DFT results

Q: What does r²SCAN+D3(BJ) give for the neutral O vacancy ($\mathrm{V_{O}}$) (next to 1 H) in Li$_{3}$HTeO$_{4}$ (P2$_{1}$/m) (simulation box of 36 atoms)?
A: The computed maximum bandgap in the neighbourhood of the Fermi energy is 3.901 eV and the computed energy separation between the highest filled and lowest empty states is 3.901 eV.

Task: estimate the HSEsol result for orthorhombic beryllium silicon nitride.
Answer: computed maximum bandgap in the neighbourhood of the Fermi energy 6.380 eV and computed energy separation between the highest filled and lowest empty states 6.380 eV

Q: What does DFT (LDA) give for Nb on the Ag site ($\mathrm{Nb_{Ag}}$) in chalcopyrite silver gallium telluride (Nb doping level: 12.5%)?
A: The computed maximum bandgap in the neighbourhood of the Fermi energy is 0.358 eV and the computed energy separation between the highest filled and lowest empty states is 0.000 eV.
Experiment gives undoped AgGaTe2 (chalcopyrite, I-42d) a band gap of 1.32 eV (direct).

Task: estimate the DFT (r2SCAN) result for N on the As site ($\mathrm{N_{As}}$) in Al$_{3}$PAsSb (C222) (N doping level: 25%).
Answer: computed maximum bandgap in the neighbourhood of the Fermi energy 0.443 eV and computed energy separation between the highest filled and lowest empty states 0.443 eV

Task: estimate the hybrid DFT (HSE06) result for Li on the Ge site ($\mathrm{Li_{Ge}}$) in double perovskite MgLa$_{2}$GeO$_{6}$ (1-in-4 replacement).
Answer: computed maximum bandgap in the neighbourhood of the Fermi energy 4.403 eV, net spin magnetic moment per cell 3 Bohr magnetons, largest single-site spin moment (m$_{max}$) 0.442 Bohr magnetons and computed energy separation between the highest filled and lowest empty states 1.033 eV

Q: What does hybrid DFT (HSE06) give for a neutral P vacancy (site 1 of 4) in InGa2P2As (P3m1) (36-atom cell)?
A: The computed maximum bandgap in the neighbourhood of the Fermi energy is 0.488 eV and the computed energy separation between the highest filled and lowest empty states is 0.000 eV.

Task: estimate the DD-RSH-CAM result for Fr$_{2}$Te$_{3}$ (Cc).
Answer: computed maximum bandgap in the neighbourhood of the Fermi energy 1.061 eV and computed energy separation between the highest filled and lowest empty states 1.061 eV

Task: estimate the DFT-PBEsol result for a neutral H interstitial defect ($\mathrm{H_{i}}$) in CaInGaF$_{6}$ (P312) (simulation box of 27 atoms).
Answer: computed maximum bandgap in the neighbourhood of the Fermi energy 2.451 eV and computed energy separation between the highest filled and lowest empty states 0.505 eV